Computed values

Formula & Space group & Case & Method & Remark & Result \\
\hline
monoclinic hafnium(IV) oxide & - & $\mathrm{Ti_{Hf}}$–$\mathrm{Lu_{Hf}}$ complex, charge +2, spin 3/2, about C1 symmetry, nucleus: O with 3 Hf at 2.03 to 2.19 Å, 4.03 Å from the atom with the most spin & PBEsol on HSE06 geometries & - & isotropic hyperfine parameter a for ¹⁷O -3.58 MHz; ¹⁷O dipolar hyperfine coupling T (A∥ = a$_{iso}$ + 2T) -4.99 MHz; ¹⁷O C$_Q$ -1.46 MHz; Voronoi spin population of the atom 0.120 electrons \\
monoclinic ZrO2 & P21/c & Ge on Zr's site next to Nb on Zr's site, charge -2, spin 1/2, about C1 symmetry, nucleus: O with 1 Ge at 1.98 Å, 1 Nb at 2.00 Å and 1 Zr at 2.05 Å, 2.0 Å from the atom with the most spin & HSE06 & - & isotropic hyperfine parameter a for ¹⁷O 2.90 MHz; ¹⁷O dipolar hyperfine coupling T (A∥ = a$_{iso}$ + 2T) -1.31 MHz; ¹⁷O C$_Q$ 1.44 MHz; quadrupole asymmetry parameter 0.48; Voronoi spin population of the atom 0.006 electrons; site-projected net spin of p character (PAW sphere) -0.008 electrons \\
sapphire (aluminum(III) oxide) & - & $\mathrm{Y_{Al}}$–$\mathrm{La_{Al}}$ complex, charge -1, spin 1/2, about C1 symmetry, nucleus: O with 2 Al at 1.78 to 1.93 Å, 1 Y at 2.08 Å and 1 La at 2.34 Å, 2.08 Å from the atom with the most spin & HSE06 & - & isotropic hyperfine parameter a for ¹⁷O -0.09 MHz; ¹⁷O dipolar hyperfine coupling T (A∥ = a$_{iso}$ + 2T) -3.39 MHz; ¹⁷O C$_Q$ -4.38 MHz; quadrupole asymmetry parameter 0.30; Voronoi spin population of the atom 0.065 electrons; site-projected net spin of p character (PAW sphere) 0.005 electrons \\
HfZrO$_4$ (hafnium zirconate) & Pc & $\mathrm{Sc_{Hf}}$–$\mathrm{N_{O}}$ complex, polar orthorhombic phase, Hf and Zr in alternate (001) planes, charge +3, spin 1/2, on the O site with 2 Hf and 1 Zr at a mean 2.11 Å, about C1 symmetry, nucleus: O with 2 Hf at 2.12 to 2.21 Å and 2 Zr at 2.14 to 2.30 Å, 2.53 Å from the atom with the most spin & PBEsol on HSE06 geometries & - & isotropic hyperfine parameter a for ¹⁷O -4.30 MHz; ¹⁷O dipolar hyperfine coupling T (A∥ = a$_{iso}$ + 2T) -3.52 MHz; ¹⁷O C$_Q$ -1.25 MHz; Voronoi spin population of the atom 0.021 electrons \\
periclase (magnesium monoxide) & - & $\mathrm{V_{Mg}}$–$\mathrm{Ti_{Mg}}$ complex, charge +1, spin 1/2, about Cs symmetry, nucleus: O with 6 Mg at 2.08 to 2.14 Å, 2.93 Å from the atom with the most spin & DD-PBE0 on HSE06 geometries & HSE06, which gave the structure, may spread the hole too far & isotropic hyperfine parameter a for ¹⁷O -3.38 MHz; ¹⁷O dipolar hyperfine coupling T (A∥ = a$_{iso}$ + 2T) -5.21 MHz; ¹⁷O C$_Q$ -0.79 MHz; Voronoi spin population of the atom 0.028 electrons \\